Simulation summary

At the optB86b-vdW on r2SCAN geometries level, vacancy-mediated migration of Be in iridium monosilicide (#62) (substitutional on the Si site, paired with a Si vacancy, b < a < c setting) (remark: not checked against measurements; activation energies built on it missed their lab check) shows a diffusion barrier along [010] of 0.81 eV, an upper limit on the migration energy for diffusion in all three dimensions of 1.45 eV and a highest transition-state energy among the impurity hops, referenced to the ground-state impurity–vacancy complex of 0.75 eV.
At the r2SCAN meta-GGA level, the vacancy–Al complex (Vac$_\text{N}$–Al$_\text{Si}$) in β-trisilicon tetranitride (at the N site with 3 Si neighbors (average distance 1.73 Å), spin moment 1 μB in the +1 charge state and 0 μB in the 0 charge state) (remark: one charge is never the lowest (negative U); one charge would lose its carrier to a band; from an extrapolated curve; such barriers missed their lab check, and real ones can be far lower) shows a classical electron-capture energy barrier from the crossing of the configuration-coordinate curves, initial charge +1 of 2.05 eV, a Marcus activation energy for electron capture by the defect in charge state +1 of 2.45 eV, a classical thermal barrier for hole capture from the 1D configuration-coordinate model, starting charge state 0 of 0.37 eV and a non-radiative hole-capture barrier by Marcus theory, starting from charge state 0 of 0.37 eV.
At the RPBE//rev-vdW-DF2 level, the reaction Ru(C2H5)Cp(CO)2* + H* → RuCp(CO)2* + C2H6* on Ru(10-11) (remark: this method puts whole depositions too far uphill) shows an energy change of the surface reaction, each species adsorbed on its own of -1.37 eV.
According to optB86b-vdW on r2SCAN geometries, vacancy-mediated migration of Y in AlSc (#221) (Y on an Al site next to an Al vacancy, the lowest-energy complex having Y shifted to Sc's site, μ limits set by elemental references or spontaneous vacancies, other phases excluded) (remark: the same calculation in r2SCAN missed its lab check; the whole cell distorts, so it may depend on the cell's size; an upper bound; diffusion in real samples may be far faster) has an activation energy of diffusion with equilibrium vacancies, Sc-rich of 2.81 eV and an activation energy of diffusion with equilibrium vacancies, Al-rich of 3.76 eV.
At the HSE06 on r2SCAN geometries level, an H on metal at interstitial H (charge -1) in amorphous indium zinc oxide with an atomic In:Zn ratio of 1:5 (remark: such values missed their lab check, which had only other elements; a learned potential made the glass; some sites aren't minima in HSE06; some sites include a lasting rearrangement of the glass; most sites probably have a lower form) shows an average absolute value of C_Q(²H) across 24 sites of 0.060 MHz, a lower end of the range of ²H C_Q magnitudes at 24 sites of 0.046 MHz, a magnitude of the ²H NQCC C_Q, highest of 24 sites of 0.081 MHz, a 1σ variation over 24 sites in the unsigned ²H NMR quadrupolar coupling C_Q of 0.010 MHz, a mean abs(C_Q) of ²H over 4 sites coordinated by 1 In and 1 Zn of 0.060 MHz and a size of the quadrupole coupling C_Q of ²H, mean over the 12 sites where it's bonded to 2 Zn of 0.060 MHz.
According to transition-state theory on r2SCAN-D4//PBE0-D3(BJ), the gas-phase reaction Ag(iPr-amd) + H2O → Ag(OH) + HiPr-amd (iPr-amd: N,N'-diisopropylacetamidinato) (remark: not checked against measurements; the saddle lies below the separated products; the reactants first form a complex; the barrier from the reactants' complex may be much higher) has a log10(k$_{obs}$/s⁻¹) under pseudo-first-order conditions, 100 Pa co-reactant, 200 °C of 2.4 and a log10(k$_{obs}$/s⁻¹) under pseudo-first-order conditions, 100 Pa co-reactant, 300 °C of 3.5.
According to HSE06 ΔSCF on r2SCAN+rVV10 geometries, an N atom (in C2H6N; bonded to 2 C, and to Al of the surface) of the adsorbed product of the step Ti(NMe2)4 → Ti(NMe2)3* + NMe2* on bare (10$\bar{1}$0) face of AlN (surface coverage 1.08 nm⁻²) (remark: not checked against measurements; the product may have lower forms) has a N 1s core-level shift with respect to N bound to 2 C and Ti in gaseous Ti(NMe2)4 of -0.40 eV.
At the HSE06 hybrid DFT level, a gallium vacancy near the interface of an Al$_2$O$_3$ layer on the Ga-terminated GaAs(001) surface (6.1 Å into the GaAs from interface 1, the upper cation-terminated (001) face of GaAs against Al2O3, at a site bonded to 4 As, Fermi level at the VBM of GaAs, against α-Ga) (remark: one site in one model; the defect moves or rebonds away from this site; a hybrid's energy for a metal is a doubtful reference; not checked against measurements) shows a formation energy, charge state 0 of 4.00 eV.
According to r2SCAN meta-GGA, an In atom (bonded to 6 O; to 5 O without the defect; 3.76 Å from the defect) at interstitial H (charge -1; as H on metal; nearest metals Zn at 1.8 Å, In at 1.9 Å, In at 2.9 Å, In at 3.3 Å and In at 3.4 Å) in amorphous In-Ga-Zn-O (In:Ga:Zn = 10:1:1) (remark: such values missed their lab check, which had only other elements; a learned potential made the glass; the structure isn't a minimum in HSE06; usually not the lowest form at this charge) has a quadrupole coupling constant C_Q of ¹¹⁵In of 172 MHz and an asymmetry η$_Q$ of the quadrupole coupling tensor of 0.89.
According to r2SCAN meta-GGA, an In atom (bonded to 6 O; to 5 O without the defect; 2.59 Å from the defect) at interstitial H (charge -1; as a hydroxyl; nearest metals In at 2.5 Å, In at 2.6 Å, Ga at 2.6 Å, In at 2.6 Å and In at 2.8 Å) in amorphous In-Ga-Zn oxide (In:Ga:Zn = 3:2:1) (remark: not checked against measurements; a learned potential made the glass; it may ionize in a larger cell; metals trap two of the electrons, and in HSE06 such forms are almost never as stable as charge +1; without the cell's charged background, about 0.2 eV higher per unit of positive charge; with the core hole its sign may differ) has an initial-state contribution to the In 1s binding energy shift from the average over In atoms in the defect-free film of -0.38 eV and an initial-state chemical shift of the In 1s XPS binding energy from the same atom's defect-free value of -0.57 eV.
According to PBEsol + Landauer transport, Co substituting for Al at the Σ5 (210)[001] symmetric tilt grain boundary in CsCl-type RuAl (0.84 solute atoms per nm²) (remark: the same calculation in r2SCAN missed its lab check on pure metals' clean boundaries; what a magnetic solute adds depends strongly on the functional; the functionals differ on the solute's moment; may not be converged) has a solute-induced increase in specific grain boundary resistance of 0.050 fΩ m², a specific resistance of 1.75 fΩ m², a mean electron reflection probability of 70.1 % and a Landauer conductance per unit area of 0.4003 ×10¹⁵ S/m².
According to r2SCAN on PBEsol geometries, randomly placed Zr atoms on Ti sites in titanium disilicide (#70) (concentration 36% on the titanium sublattice, 11.9 per 100 sites overall) has a density of states at the Fermi level of 0.34 states/(eV atom).
According to HISS, a complex of one oxygen vacancy and 2 hydrogen atoms near the interface of Al$_2$SiO$_5$ on GaN(0001) (Al$_2$SiO$_5$/GaN interface #1 (Ga-polar, (0001)), 0.8 Å on the amorphous Al$_2$SiO$_5$ side) (remark: one site in one model; shallow levels aren't counted; the passivant doesn't stay bonded at the defect; its depth differs with its charge) has a stable charge state q at E$_F$ = E$_V$ (GaN) of 4 e and a most stable defect charge when the Fermi energy is at the bottom of the GaN conduction band of 2 e.
At the RPBE//rev-vdW-DF2 level, the reaction CH3CH2CH2* → CH3CH2CH* + H* on Al-terminated Ni2Al3(10-11) shows an activation barrier relative to the adsorbed reactant of 1.47 eV.
At the r2SCAN meta-GGA level, Ti substituting for Si at the coincidence interface of tetragonal WSi2(110) with N-terminated TiN(111) (substituting on the most compressed Si site, one solute atom per 0.71 nm², matched at 4:9 surface cells, rotated by 0.2°, TiN strained by 1.2% and 0.4%) (remark: not checked against measurements; an idealized interface, with no sites tried inside the TiN) shows a bulk-to-segregation-site energy difference for the solute, substitutional in bulk WSi$_2$ as reference (negative = exothermic segregation) of -2.56 eV.
According to r2SCAN meta-GGA, N on the B site (N$_\text{B}$) in cubic boron nitride (charge -1, Cs symmetry, atom: the defect's N, with 2 N as neighbours) has a highest single-atom vibrational wavenumber with all other atoms frozen of 808 cm-1, a ν̃_E (intermediate-stiffness axis, all other atoms fixed) of 748 cm-1 and a ν̃_E (softest axis, all other atoms fixed) of 553 cm-1.